Calculated properties

Within r²SCAN+rVV10, the (0001) surface of LaPdSb (P63/mmc) (ending in half a plane of La over PdSb) is found to have a γ_surf of 1.37 J m⁻².

The (010) surface of Sc3Co2Ge3 (Cmcm) (ending in 2 Sc over 2 Ge) was studied in DFT-r2SCAN, where its γ_surf equals 1.15 J m⁻².

Within DFT-r2SCAN, a (10-11)-oriented surface of trigonal Sr3Mg2Cu2P4 (strontium magnesium copper phosphide) (P-3m1, No. 164) (Cu-terminated, with P, Sr, Mg and P beneath) is found to have a γ_surf of 0.74 J m⁻².

Within DFT-r2SCAN, a (0001)-oriented surface of trigonal Co2AlSi2 (cobalt aluminum silicide) (P-3m1, No. 164) (Si-terminated, with Co beneath) is found to have a γ_surf of 1.78 J m⁻².

A (010)-oriented surface of orthorhombic BaAu2SnS4 (barium gold tin sulfide) (C2221, No. 20) (Ba-terminated, with 2 S beneath) was studied in r²SCAN+rVV10, where its γ_surf equals 0.56 J m⁻².

A (10-3)-oriented surface of triclinic CuNi9O10 (copper nickel oxide) (P-1, No. 2) (CuNi9O10-terminated, with CuNi9O10 beneath) was studied in r²SCAN+U, where its γ_surf equals 1.06 J m⁻².

Within DFT-r2SCAN, a beta-AlNi(111) slab (terminated by half a layer of Ni, with Al beneath) is found to have a γ_surf of 2.12 J m⁻².

A (010)-oriented surface of orthorhombic VRh intermetallic (Cmmm, No. 65) (Rh-terminated, with 2 V beneath) was studied in DFT-r2SCAN, where its γ_surf equals 2.90 J m⁻².

The (101) surface of GdSnO (P4/nmm) (ending in Sn over O) was studied in DFT-r2SCAN, where its γ_surf equals 0.81 J m⁻².

A (101)-oriented surface of tetragonal Ti2Pd2InBi intermetallic (I-42d, No. 122) (terminated by half a layer of Pd, with TiBi, Pd and TiIn beneath) was studied in DFT-r2SCAN, where its γ_surf equals 1.43 J m⁻².

a triclinic C16H15CdClN2O2S(10-1) slab (P-1, No. 2) (H-terminated, with H (out of CH2), S, C, half a layer of C, H, CH (out of CH2), CH and C beneath) was studied in r²SCAN+rVV10, where its γ_surf equals 0.18 J m⁻².

Within DFT-r2SCAN, the (110) surface of LaZn4 (Cmcm) (ending in Zn over La) is found to have a γ_surf of 1.05 J m⁻².

a melilite-type Be2Pr2GeO7(100) slab (O-terminated, with Pr beneath) was studied in DFT-r2SCAN, where its γ_surf equals 1.30 J m⁻².

Within DFT-r2SCAN, a (131)-oriented surface of monoclinic Ca5AgO6 (calcium silver oxide) (C2/m, No. 12) (Ca5AgO6-terminated, with Ca5AgO6 beneath) is found to have a γ_surf of 0.76 J m⁻².

Within DFT-r2SCAN, the (110) surface of Ho2Sn2O7 (Fd-3m) (ending in half a plane of O over half a plane of HoSn, half a plane of O and HoSnO3) is found to have a γ_surf of 1.41 J m⁻².

Within r²SCAN+rVV10, an orthorhombic BiCa4NTe(103) slab (Cmcm, No. 63) (BiCa4NTe-terminated, with BiCa4NTe beneath) is found to have a γ_surf of 0.99 J m⁻².

Within DFT-r2SCAN, a (110)-oriented surface of tetragonal HfV2 intermetallic (I4122, No. 98) (terminated by half a layer of Hf, with 2 V beneath) is found to have a γ_surf of 2.34 J m⁻².

Within DFT-r2SCAN, a (110)-oriented surface of monoclinic ZnRhF5 (zinc rhodium fluoride) (C2/c, No. 15) (Zn-terminated, with F beneath) is found to have a γ_surf of 0.51 J m⁻².

Within DFT-r2SCAN, a (10-10)-oriented surface of hexagonal Nd2Zn6Ge3 (neodymium zinc germanide) (P-62m, No. 189) (Ge-terminated, with Nd beneath) is found to have a γ_surf of 1.15 J m⁻².

A (111)-oriented surface of orthorhombic ZrSi2 (zirconium silicide) (Fddd, No. 70) (Si-terminated, with Si and Zr beneath) was studied in DFT-r2SCAN, where its γ_surf equals 1.17 J m⁻².

a tetragonal ThPS(001) slab (P4/nmm, No. 129) (S-terminated, with Th beneath) was studied in DFT-r2SCAN, where its γ_surf equals 0.48 J m⁻².

A (001)-oriented surface of orthorhombic MnCo5Al6 intermetallic (Cmmm, No. 65) (terminated by half a layer of MnCo2, with 3 Al beneath) was studied in DFT-r2SCAN, where its γ_surf equals 2.55 J m⁻².

A (10-1)-oriented surface of monoclinic Sr2YRhO6 (strontium yttrium rhodium oxide) (P21/c, No. 14) (O-terminated, with O and O beneath) was studied in DFT-r2SCAN, where its γ_surf equals 1.27 J m⁻².

Within DFT-r2SCAN, a Heusler AlTiCu2(110) slab (AlTiCu2-terminated, with AlTiCu2 beneath) is found to have a γ_surf of 1.96 J m⁻².